Calculated properties

According to DFT (r2SCAN), Na3CaPt6B2 (P6/mmm, #191) has a bulk modulus B_0 of 92 GPa.
At the DFT (r2SCAN) level, Ti4GaC3 (P6_3/mmc, #194) shows a bulk modulus B_0 of 187 GPa.
According to DFT (r2SCAN), AlV2O4 (P21/m) has a bulk modulus B_0 of 192 GPa.
At the DFT (r2SCAN) level, Co5Ge (P-3m1) shows a bulk modulus B_0 of 186 GPa.
At the DFT (r2SCAN) level, fergusonite LaNbO4 (C2/c) shows a bulk modulus B_0 of 103 GPa. Experimentally, it has a bulk modulus of 111 GPa.
According to DFT (r2SCAN), Mg2ZrO4 (P4122) has a bulk modulus B_0 of 144 GPa.
At the DFT (r2SCAN) level, SrCaYBiO6 (P-1) shows a bulk modulus B_0 of 132 GPa.
According to DFT (r2SCAN), Y2SnSb (R-3m, #166) has a bulk modulus B_0 of 60 GPa.
At the DFT (PBEsol) level, LiTiV2N4 (Cmmm) shows a bulk modulus B_0 of 266 GPa.
At the DFT (r2SCAN) level, CaTiTeO6 (P312, #149) shows a bulk modulus B_0 of 111 GPa.
According to DFT (r2SCAN), Sc6Ir7Ga16 (Fm-3m, #225) has a bulk modulus B_0 of 145 GPa.
According to DFT (r2SCAN), Mg3Hf5O13 (R-3) has a bulk modulus B_0 of 191 GPa.
At the DFT (r2SCAN) level, NaBe6Sc4Si12O36 (P6/m) shows a bulk modulus B_0 of 165 GPa.
At the DFT (r2SCAN) level, CaMnB2O6 (C2/c, #15) shows a bulk modulus B_0 of 208 GPa.
According to DFT (r2SCAN), Ru3OsGeSi3 (P21) has a bulk modulus B_0 of 215 GPa.
At the DFT (r2SCAN) level, La11CuNb4O28 (P1) shows a bulk modulus B_0 of 115 GPa.
At the DFT (r2SCAN) level, TaPt9Ga2 (P-3m1) shows a bulk modulus B_0 of 253 GPa.
At the DFT (PBEsol) level, Mg4Rh7Ge6 (Im-3m) shows a bulk modulus B_0 of 149 GPa.
According to r²SCAN+D4, SbSeBr (P21/m) has a bulk modulus B_0 of 17 GPa.
According to r²SCAN+U, La2ZnO4 (P4_2/ncm, #138) has a bulk modulus B_0 of 133 GPa.
At the DFT (r2SCAN) level, Th2N (P-3m1, #164) shows a bulk modulus B_0 of 94 GPa.
At the DFT (r2SCAN) level, Zr2TcAl3 (P6_3/mmc, #194) shows a bulk modulus B_0 of 143 GPa.
According to DFT (r2SCAN), Zn5O4S (I-4, #82) has a bulk modulus B_0 of 131 GPa.
According to DFT (r2SCAN), Ni3Ir2Zn4GeSb (P3m1) has a bulk modulus B_0 of 136 GPa.